Calculated properties

Al(CH3CH(CH2)CH3)/CoAl(110) (Al/Co-terminated); r2SCAN+rVV10//rev-vdW-DF2 (remark: the same calculation in rev-vdW-DF2 missed its lab check; the slab's lower magnetic state isn't used); formation energy E_f with respect to solid aluminum and gaseous CH4 and H2 1.06 eV
amorphous In-Ga-Zn-O (In:Ga:Zn = 1:4:1), In atom (neighbours O at 2.08, 2.14, 2.16 and 2.39 Å; nearest metal Zn at 3.24 Å; 2.04 Å from the defect) with the most spin in its sphere at an O vacancy (charge +1; the missing O was bonded to 1 In, 1 Ga and 1 Zn; nearest metals In at 2.0 Å, Ga at 2.1 Å, Zn at 2.2 Å, Ga at 3.3 Å and Ga at 3.7 Å); HSE06 on r2SCAN geometries (remark: a learned potential made the glass; this form is never the stable one in HSE06); s-orbital spin population in the atom's PAW sphere 0.156 electrons; spin-up minus spin-down p occupancy of the atom's PAW sphere 0.072 electrons; atomic d spin population ρd within the PAW radius 0.009 electrons
alpha-tin monoxide (P4/nmm, no. 129), Ta atom occupying a Sn lattice site (Ta(Sn)), μi = μi(pure element) for every species; HSE06 (remark: an unsure finite-size correction; a hybrid suits this metal reservoir poorly; not checked against measurements); E_form (EF at midgap) -0.44 eV; ground-state defect charge for EF − EV = Eg/2 1 e; ΔEf(q = +2) with the Fermi energy at the VBM -0.74 eV; ΔEf(q = +1) with the Fermi energy at the VBM -0.61 eV
CHCHCHCC on Ni-terminated δ-Ni2Si(100), indexed with b < a < c; optB88-vdW//rev-vdW-DF2 (remark: the same calculation in rev-vdW-DF2 missed its lab check); formation energy relative to CH4(g) and H2(g) 6.76 eV
amorphous SiO2 with 4.1 OH per nm², reaction [C2H3O2]* + Mo(cht)(CO)3 → [C2H3O2]Mo(cht)(CO)2* + CO (Mo(cht)(CO)3 = tricarbonyl(cycloheptatriene)molybdenum) at a full inhibitor layer of acetic acid (bound by AcOH + OH* → C2H3O2* + H2O; 3.4 per nm²), 1.45 nm² cell; rev-vdW-DF2//r2SCAN+rVV10 (remark: not checked against measurements; an unconfirmed saddle; one patch of a glass that a learned potential made; the slab has a lower form); transition-state energy relative to the separated reactants 0.91 eV; Ea from the adsorbed state 1.54 eV
single Au atom on freestanding monolayer 1H-TaS2 with a V_Ta defect, at the lowest-energy site; rev-vdW-DF2; out-of-plane distance from the center plane of the sheet 0.23 Å; Bader partial charge of gold 0.17 e; Hirshfeld moment on Au 0.00 μ_B; total spin moment of the cell 0 μ_B; shortest gold–sulfur distance 2.41 Å; shortest gold–tantalum distance 3.00 Å
the reaction CCHCHCHC* → CCHCHCC* + H* on Al/Ni-terminated NiAl(110); harmonic transition-state theory on optB88-vdW//rev-vdW-DF2 (remark: the same calculation in rev-vdW-DF2 missed its lab check on barriers; a much lower path may exist); 200 °C forward rate constant, log10(k/s⁻¹) -8.3; 300 °C forward rate constant, log10(k/s⁻¹) -4.6; 400 °C forward rate constant, log10(k/s⁻¹) -2.0; log10(k_rev/s⁻¹) at 300 °C, per site at unit coverages 0.4
beta-silicon nitride, Ti atom occupying a Si lattice site (Ti(Si)), neutral, defect concentration 1 × 10²⁰ cm⁻³; HSE06 (partly with r2SCAN force constants) + T-matrix and Boltzmann transport (remark: the same calculation in r2SCAN missed its lab check; this method makes the pure crystal's conductivity far too high); average defect scattering rate of 2 THz phonons from mass contrast alone 0.067 ns⁻¹; average defect scattering rate of 3 THz phonons from mass contrast alone 0.50 ns⁻¹; average defect scattering rate of 4 THz phonons from mass contrast alone 1.4 ns⁻¹; average defect scattering rate of 6 THz phonons from mass contrast alone 12 ns⁻¹; average defect scattering rate of 8 THz phonons from mass contrast alone 27 ns⁻¹; average defect scattering rate of 12 THz phonons from mass contrast alone 23 ns⁻¹
elementary step HCHO* + * → CH2* + O* on tetragonal WSi2(112) with Si termination; optB88-vdW//rev-vdW-DF2 (remark: not checked against measurements; the surface itself rearranges); ΔE_rxn (species adsorbed separately) -0.89 eV
the gas-phase silylation IrCl(CO)3 + SiH4 → Ir(SiH3)(CO)3 + HCl; ωB97X-D3(BJ); 298 K reaction entropy at 1 bar 13.2 J/(mol K); zero-point energy difference (products minus reactants) -2.8 kJ/mol
gas-phase reaction HfBr4 → HfBr3 + Br; a collision-limit estimate on PBE0-D3(BJ) (remark: not checked against measurements); upper limit of log10 k∞ (k∞ in s⁻¹) at 200 °C -30.1; upper limit of log10 k∞ (k∞ in s⁻¹) at 300 °C -21.8; upper limit of log10 k∞ (k∞ in s⁻¹) at 400 °C -15.9
the reaction C2H2* → 2 CH* on Rh(111) precovered with 15.9 Zn per nm², 1.01 nm² cell; r2SCAN+rVV10//rev-vdW-DF2 (remark: the same calculation in rev-vdW-DF2 missed its lab check on clean surfaces' barriers; the saddle has no imaginary mode on a rigid slab; the slab's lower magnetic state isn't used; the clean surface's value is doubtful); ETS(covered) − ETS(clean), both relative to the gas phase 3.90 eV